Within HSEsol, a (110)-oriented surface of WCu$_{4}$Al$_{3}$ intermetallic in P4/mmm (film 9.7 angstroms in thickness) is found to have a computed band gap of 0.00 eV.

The point defect Al$_{\mathrm{Fe}}$ (12-fold site) in iron germanide (Fe$_{2}$Ge) in P-62m (1 of 18 replaced) was studied in DFT (r2SCAN) (remark: doubtful: the cells may differ in a second way, such as a distortion that only some of them made, so their differences needn't come from the stated change), where its lattice constant a equals 6.626 Å, its lattice constant c equals 2.962 Å, its mean distance from the doped site to its 12 nearest neighbours equals 2.642 Å and its change in volume per atom equals 0.875 %.

Mg$_{3}$PdAu$_{5}$Zn$_{3}$ intermetallic in Imm2 was studied in hybrid DFT (HSE06), where its volume equals 16.4 Å³ per atom.

The neutral point defect Hg$_{\mathrm{i}}$ in cadmium mercury telluride (CdHg$_{6}$Te$_{7}$) in R3m (42 atoms per supercell, pure elements as reference) was studied in DFT-PBEsol, where its formation energy equals 1.22 eV.

Within DFT-PBEsol, the point defect S$_{\mathrm{As}}$ in barium silver arsenide (BaAg$_{4}$As$_{2}$) in P4$_{2}$/mnm (1 of 8 replaced) is found to have a density of states within about 0.4 eV of the Fermi level of 0.248 states/eV per atom.

A (101)-oriented surface of cobalt thallium selenide (Co$_{2}$TlSe$_{2}$) in I4/mmm (film 10.9 angstroms in thickness) was studied in hybrid DFT (HSE06), where its computed band gap equals 0.00 eV.

Within r2SCAN+D4, cesium sodium arsenide (Cs$_{3}$Na$_{3}$As$_{2}$) in R-3m is found to have a computed widest gap near the Fermi level of 0.621 eV and a computed gap between filled and empty levels of 0.621 eV.

Sn substituting for Sb (site 4 of 6) in a sheet of Sb2SSeTe (1 in 18) was studied in DFT (LDA) (remark: doubtful: the cells may differ in a second way, such as a distortion that only some of them made, so their differences needn't come from the stated change), where its work function equals 5.23 eV.

Within TM, a (010)-oriented surface of iron dinitride (FeN$_{2}$) in Pnnm (film 4.6 angstroms in thickness) (remark: doubtful: it includes the strain energy of another functional's geometry) is found to have a surface energy of 1.59 J/m².

Within OFR2, the point defect Na$_{\mathrm{Ag}}$ in Ti$_{2}$Ag intermetallic in I4/mmm (doped with 11.1% sodium) is found to have a density of states within about 0.4 eV of the Fermi level of 0.843 states/eV per atom.

A (010)-oriented surface of tin mercury selenide (Sn$_{5}$HgSe$_{6}$) in C2/m (film 18.8 angstroms in thickness) was studied in optPBE-vdW, where its work function equals 4.56 eV.

Within DFT (r2SCAN), CrFe4Rh in F-43m is found to have a lattice constant a of 6.785 Å, a density of 8.044 g/cm³, a mean distance to the nearest neighbour of 2.528 Å and a mean distance from Cr to its 16 nearest neighbours of 2.843 Å.

A (110)-oriented surface of Ir$_{5}$Rh intermetallic in Amm2 (film 5.8 angstroms in thickness) was studied in hybrid DFT (HSE06) (remark: doubtful: it includes the strain energy of another functional's geometry), where its surface energy equals 2.71 J/m².

A neutral Te-on-Pt antisite (site 3 of 3) in TaPt3Se6Te2 in P3m1 (36-atom cell) was studied in mBEEF, where its density of states within about 0.4 eV of the Fermi level equals 0.351 states/eV per atom.

Within r2SCAN+SOC, Cd substituting for Y in YSc2InN4 in C2/m (1 in 4) is found to have a computed widest gap near the Fermi level of 1.532 eV and a computed gap between filled and empty levels of 0.000 eV.

calcium yttrium telluride (CaY$_{2}$Te$_{3}$) in P-3m1 was studied in DFT (r2SCAN), where its lattice constant a equals 4.415 Å and its lattice constant c equals 10.75 Å.

Within SevenNet-0+D3(BJ) (machine-learned potential), a (100)-oriented surface of hafnium titanium boride (HfTiB$_{4}$) in I-4m2 (film 8.0 angstroms in thickness) is found to have a surface energy of 3.87 J/m².

Within SevenNet-l3i5 (machine-learned potential), Mn2Pt10AsP in I4/mmm is found to have a formation energy of -0.33 eV per atom.

Within hybrid DFT (HSE06), ZrMoN2 in Pnma (remark: doubtful: it includes the strain energy of another functional's geometry) is found to have a formation energy of -1.19 eV per atom.

Within DFT (r2SCAN), MnGa$_{3}$ intermetallic in P4$_{2}$/mnm is found to have a lowest optical phonon at the zone centre (negative if imaginary) of 60.27 cm⁻¹.

Within DFT (r2SCAN), a (11-20)-oriented surface of potassium scandium selenide (KScSe$_{2}$) in R3m (film 9.8 angstroms in thickness) is found to have a surface energy of 0.55 J/m².

The (001) surface of ZrPtSi2 in Cmcm (7.8 Å film) was studied in DFT-PBEsol, where its surface energy equals 1.73 J/m².

ZrPd$_{2}$Zn$_{2}$ intermetallic in P4/mbm was studied in MACE-MPA-0 (machine-learned potential), where its formation energy equals -0.49 eV per atom.

A (001)-oriented surface of thallium astatide (TlAt) in Fm-3m (film 14.0 angstroms in thickness) was studied in DFT (LDA), where its ionization potential equals 5.45 eV.